DFT results

TaZrSc₂N₅ [P1̄]
functional: r2SCAN meta-GGA
formation energy from the elements: -1.78 eV atom⁻¹

Nb₈Si [P6̄2m]
functional: r2SCAN meta-GGA
net magnetization: 0.00 μB/atom